Simulation summary

We ran r2SCAN on cubic La<sub>3</sub>Te<sub>4</sub> (I-43d) and found that its magnetic moment per atom is 0.00 μB per atom.

When KFeH4P4O14 (P-1) is calculated with r²SCAN+U+rVV10, the magnetic moment per atom is 0.00 μB per atom.

When orthorhombic Gd<sub>2</sub>Ni<sub>8</sub>P (Amm2) is calculated with r2SCAN (remark: the magnetic order is undecided), the magnetic moment per atom is 1.16 μB per atom.

We ran r2SCAN on orthorhombic NaCaAsO<sub>4</sub> (Pnma) and found that its magnetic moment per atom is 0.00 μB per atom.

When monoclinic YCu<sub>2</sub>O<sub>4</sub> (C2/c) is calculated with r²SCAN+U, the magnetic moment per atom is 0.00 μB per atom.

When monoclinic silica (SiO<sub>2</sub>) (C2/m) is calculated with r2SCAN, the magnetic moment per atom is 0.00 μB per atom.

When Bi<sub>2</sub>AlTi<sub>4</sub> (I4/mcm, no. 140) is calculated with r2SCAN, the magnetic moment per atom is 0.55 μB per atom.

When trigonal titanium disulfide (TiS<sub>2</sub>) (P-3m1) is calculated with r2SCAN, the magnetic moment per atom is 0.00 μB per atom.

We ran r2SCAN on rhombohedral Na<sub>3</sub>(BH<sub>4</sub>)<sub>2</sub> (R-3m) and found that its magnetic moment per atom is 0.00 μB per atom.

When monoclinic BaB<sub>2</sub>S<sub>4</sub> (Cc) is calculated with r²SCAN+rVV10, the magnetic moment per atom is 0.00 μB per atom.

We ran r2SCAN on Ni5O4(AsO4)2 (C2/m) and found that its magnetic moment per atom is 0.00 μB per atom.

We ran r2SCAN on GeMoO4 (I41md) and found that its magnetic moment per atom is 0.33 μB per atom.